Simulation summary

- MnCo2Ga3 (P4/mmm): vdW-DF-cx density of states within about 0.4 eV of the Fermi level 0.531 states/eV per atom, spin polarisation near the Fermi level -10.38 %, largest spin moment on one atom 2.392 μB